compound	symmetry	method	result
LaRu2GaGe	I4mm	PBEsol	phonon-limited resistivity along the most conductive direction at 300 K 52.12 uOhm cm; ρ_max/ρ_min over crystal directions 1.03; electron-phonon resistivity at 77 K in the Ziman approximation 10.01 uOhm cm; temperature coefficient of the phonon-limited resistivity at 300 K 0.352 % per K; τ_Drude(300 K) 13.8 fs; plasma frequency (PBEsol) 2.60 eV
LuRhIn5	P4/mmm	PBEsol	phonon-limited resistivity along the most conductive direction at 300 K 13.75 uOhm cm; ρ_max/ρ_min over crystal directions 1.54; electron-phonon resistivity at 77 K in the Ziman approximation 3.15 uOhm cm; temperature coefficient of the phonon-limited resistivity at 300 K 0.35 % per K; τ_Drude(300 K) 12.3 fs; plasma frequency (PBEsol) 5.06 eV
KSr2Cu2Cl2	P-6m2	PBEsol	phonon-limited resistivity along the most conductive direction at 300 K 16.17 uOhm cm; ρ_max/ρ_min over crystal directions 109.72; electron-phonon resistivity at 77 K in the Ziman approximation 4.70 uOhm cm; temperature coefficient of the phonon-limited resistivity at 300 K 0.35 % per K; τ_Drude(300 K) 19.4 fs; plasma frequency (PBEsol) 3.24 eV
Ca2Pd3Ga	R-3m	PBEsol	phonon-limited resistivity along the most conductive direction at 300 K 8.86 uOhm cm; ρ_max/ρ_min over crystal directions 2.24; electron-phonon resistivity at 77 K in the Ziman approximation 2.43 uOhm cm; temperature coefficient of the phonon-limited resistivity at 300 K 0.35 % per K; τ_Drude(300 K) 17.2 fs; plasma frequency (PBEsol) 4.50 eV
LuZrTcZn	P4mm	PBEsol	phonon-limited resistivity along the most conductive direction at 300 K 21.59 uOhm cm; ρ_max/ρ_min over crystal directions 1.11; electron-phonon resistivity at 77 K in the Ziman approximation 3.92 uOhm cm; temperature coefficient of the phonon-limited resistivity at 300 K 0.35 % per K; τ_Drude(300 K) 9.7 fs; plasma frequency (PBEsol) 4.74 eV
epsilon-HfH2	I4/mmm	PBEsol	phonon-limited resistivity along the most conductive direction at 300 K 11.76 uOhm cm; ρ_max/ρ_min over crystal directions 1.02; electron-phonon resistivity at 77 K in the Ziman approximation 2.25 uOhm cm; temperature coefficient of the phonon-limited resistivity at 300 K 0.39 % per K; τ_Drude(300 K) 25.0 fs; plasma frequency (PBEsol) 4.06 eV
CaYTe2	P4/mmm	PBEsol	phonon-limited resistivity along the most conductive direction at 300 K 21.93 uOhm cm; ρ_max/ρ_min over crystal directions 1.35; electron-phonon resistivity at 77 K in the Ziman approximation 5.32 uOhm cm; temperature coefficient of the phonon-limited resistivity at 300 K 0.35 % per K; τ_Drude(300 K) 10.0 fs; plasma frequency (PBEsol) 4.29 eV
Mg2PdAg	Fm-3m	PBEsol	phonon-limited resistivity along the most conductive direction at 300 K 4.18 uOhm cm; ρ_max/ρ_min over crystal directions 1.00; electron-phonon resistivity at 77 K in the Ziman approximation 0.82 uOhm cm; temperature coefficient of the phonon-limited resistivity at 300 K 0.35 % per K; τ_Drude(300 K) 17.6 fs; plasma frequency (PBEsol) 8.16 eV
Ti2CS MAX phase	-	PBEsol	phonon-limited resistivity along the most conductive direction at 300 K 14.04 uOhm cm; ρ_max/ρ_min over crystal directions 1.20; 300 K nanowire resistivity for a square cross section 8 nm on a side 41.5 uOhm cm
PtTe	R-3m	r2SCAN	phonon-limited resistivity along the most conductive direction at 300 K 18.37 uOhm cm; ρ_max/ρ_min over crystal directions 4.64; ρ_ph(77 K) from Ziman's formula with r2SCAN 5.19 uOhm cm; phonon-limited temperature coefficient of resistivity α (r2SCAN, 300 K) 0.345 % per K; Drude relaxation time at 300 K (r2SCAN) 9.6 fs; r2SCAN plasma frequency 4.52 eV
ScAg4	I4/m	r2SCAN	phonon-limited resistivity along the most conductive direction at 300 K 9.52 uOhm cm
Zr2SiAsTe2	P-4m2	r2SCAN	phonon-limited resistivity along the most conductive direction at 300 K 12.34 uOhm cm
CaSnAs	P4/nmm	PBEsol	phonon-limited resistivity along the most conductive direction at 300 K 19.94 uOhm cm; ρ_max/ρ_min over crystal directions 4.67; electron-phonon resistivity at 77 K in the Ziman approximation 5.43 uOhm cm; temperature coefficient of the phonon-limited resistivity at 300 K 0.35 % per K; τ_Drude(300 K) 9.7 fs; plasma frequency (PBEsol) 4.32 eV
Re2Be	P63/mmc	PBEsol	phonon-limited resistivity along the most conductive direction at 300 K 15.35 uOhm cm; ρ_max/ρ_min over crystal directions 1.30; 300 K nanowire resistivity for a square cross section 8 nm on a side 27.2 uOhm cm
KPdPb	P21/m	PBEsol	phonon-limited resistivity along the most conductive direction at 300 K 28.55 uOhm cm; ρ_max/ρ_min over crystal directions 37.11; electron-phonon resistivity at 77 K in the Ziman approximation 13.69 uOhm cm; temperature coefficient of the phonon-limited resistivity at 300 K 0.337 % per K; τ_Drude(300 K) 9.3 fs; plasma frequency (PBEsol) 3.02 eV
SrNiAsH2	P-6m2	PBEsol	phonon-limited resistivity along the most conductive direction at 300 K 19.53 uOhm cm; ρ_max/ρ_min over crystal directions 1.10; electron-phonon resistivity at 77 K in the Ziman approximation 2.98 uOhm cm; temperature coefficient of the phonon-limited resistivity at 300 K 0.41 % per K; τ_Drude(300 K) 14.0 fs; plasma frequency (PBEsol) 4.17 eV
Ta2BSe2	P-3m1	PBEsol	phonon-limited resistivity along the most conductive direction at 300 K 38.98 uOhm cm; ρ_max/ρ_min over crystal directions 10.28; electron-phonon resistivity at 77 K in the Ziman approximation 9.09 uOhm cm; temperature coefficient of the phonon-limited resistivity at 300 K 0.38 % per K; τ_Drude(300 K) 6.7 fs; plasma frequency (PBEsol) 3.61 eV
NaLi2PdAu2	P4/mmm	r2SCAN	phonon-limited resistivity along the most conductive direction at 300 K 4.40 uOhm cm; ρ_max/ρ_min over crystal directions 2.71; ρ_ph(77 K) from Ziman's formula with r2SCAN 1.17 uOhm cm; phonon-limited temperature coefficient of resistivity α (r2SCAN, 300 K) 0.353 % per K; Drude relaxation time at 300 K (r2SCAN) 18.4 fs; r2SCAN plasma frequency 6.91 eV
Ba2NiIrBr	P-6m2	PBEsol	phonon-limited resistivity along the most conductive direction at 300 K 67.75 uOhm cm; ρ_max/ρ_min over crystal directions 8.74; 300 K nanowire resistivity for a square cross section 8 nm on a side 116.5 uOhm cm
LaYBi2	R-3m	PBEsol	phonon-limited resistivity along the most conductive direction at 300 K 27.11 uOhm cm; ρ_max/ρ_min over crystal directions 1.02; electron-phonon resistivity at 77 K in the Ziman approximation 5.26 uOhm cm; temperature coefficient of the phonon-limited resistivity at 300 K 0.35 % per K; τ_Drude(300 K) 38.6 fs; plasma frequency (PBEsol) 2.15 eV
ZrTa2Tc2Os	Cmmm	PBEsol	phonon-limited resistivity along the most conductive direction at 300 K 4.23 uOhm cm; ρ_max/ρ_min over crystal directions 1.41; electron-phonon resistivity at 77 K in the Ziman approximation 0.61 uOhm cm; temperature coefficient of the phonon-limited resistivity at 300 K 0.373 % per K; τ_Drude(300 K) 37.8 fs; plasma frequency (PBEsol) 5.23 eV
YPaPt4	I4mm	PBEsol	phonon-limited resistivity along the most conductive direction at 300 K 8.91 uOhm cm; ρ_max/ρ_min over crystal directions 2.43; electron-phonon resistivity at 77 K in the Ziman approximation 2.08 uOhm cm; temperature coefficient of the phonon-limited resistivity at 300 K 0.35 % per K; τ_Drude(300 K) 28.4 fs; plasma frequency (PBEsol) 3.94 eV
Pa2CN	P4/mmm	PBEsol	phonon-limited resistivity along the most conductive direction at 300 K 10.04 uOhm cm; ρ_max/ρ_min over crystal directions 1.18; electron-phonon resistivity at 77 K in the Ziman approximation 0.97 uOhm cm; temperature coefficient of the phonon-limited resistivity at 300 K 0.43 % per K; τ_Drude(300 K) 16.6 fs; plasma frequency (PBEsol) 5.29 eV
YSn	Cmcm	PBEsol	phonon-limited resistivity along the most conductive direction at 300 K 14.53 uOhm cm; ρ_max/ρ_min over crystal directions 4.92; electron-phonon resistivity at 77 K in the Ziman approximation 5.05 uOhm cm; temperature coefficient of the phonon-limited resistivity at 300 K 0.35 % per K; τ_Drude(300 K) 13.7 fs; plasma frequency (PBEsol) 3.58 eV
LiPd2CuH	P4/mmm	PBEsol	phonon-limited resistivity along the most conductive direction at 300 K 5.88 uOhm cm; ρ_max/ρ_min over crystal directions 1.70; electron-phonon resistivity at 77 K in the Ziman approximation 0.79 uOhm cm; temperature coefficient of the phonon-limited resistivity at 300 K 0.50 % per K; τ_Drude(300 K) 19.3 fs; plasma frequency (PBEsol) 5.60 eV
CaMg2	Fd-3m	PBEsol	phonon-limited resistivity along the most conductive direction at 300 K 10.41 uOhm cm; ρ_max/ρ_min over crystal directions 1.00; electron-phonon resistivity at 77 K in the Ziman approximation 1.53 uOhm cm; temperature coefficient of the phonon-limited resistivity at 300 K 0.36 % per K; τ_Drude(300 K) 17.3 fs; plasma frequency (PBEsol) 5.21 eV
MgIr4Al3	P4/mmm	PBEsol	phonon-limited resistivity along the most conductive direction at 300 K 1.62 uOhm cm; ρ_max/ρ_min over crystal directions 1.06; electron-phonon resistivity at 77 K in the Ziman approximation 0.24 uOhm cm; temperature coefficient of the phonon-limited resistivity at 300 K 0.39 % per K; τ_Drude(300 K) 84.8 fs; plasma frequency (PBEsol) 5.85 eV
SrZn5	P6/mmm	r2SCAN	phonon-limited resistivity along the most conductive direction at 300 K 11.30 uOhm cm; ρ_max/ρ_min over crystal directions 1.63; ρ_ph(77 K) from Ziman's formula with r2SCAN 2.90 uOhm cm; phonon-limited temperature coefficient of resistivity α (r2SCAN, 300 K) 0.349 % per K; Drude relaxation time at 300 K (r2SCAN) 8.8 fs; r2SCAN plasma frequency 6.05 eV
C15 YIr2	Fd-3m	PBEsol	phonon-limited resistivity along the most conductive direction at 300 K 71.27 uOhm cm; ρ_max/ρ_min over crystal directions 1.00; electron-phonon resistivity at 77 K in the Ziman approximation 13.80 uOhm cm; temperature coefficient of the phonon-limited resistivity at 300 K 0.35 % per K; τ_Drude(300 K) 11.0 fs; plasma frequency (PBEsol) 2.50 eV
NaSrCu2P2	P-3m1	PBEsol	phonon-limited resistivity along the most conductive direction at 300 K 8.99 uOhm cm; ρ_max/ρ_min over crystal directions 244.68; electron-phonon resistivity at 77 K in the Ziman approximation 1.62 uOhm cm; temperature coefficient of the phonon-limited resistivity at 300 K 0.39 % per K; τ_Drude(300 K) 24.4 fs; plasma frequency (PBEsol) 3.86 eV
Li3IrH2	P-3m1	PBEsol	phonon-limited resistivity along the most conductive direction at 300 K 13.02 uOhm cm; ρ_max/ρ_min over crystal directions 287.88; 300 K nanowire resistivity for a square cross section 8 nm on a side 20.4 uOhm cm
Ta5Mo2Re	P4/mmm	PBEsol	phonon-limited resistivity along the most conductive direction at 300 K 5.18 uOhm cm; ρ_max/ρ_min over crystal directions 2.37; 300 K nanowire resistivity for a square cross section 8 nm on a side 13.4 uOhm cm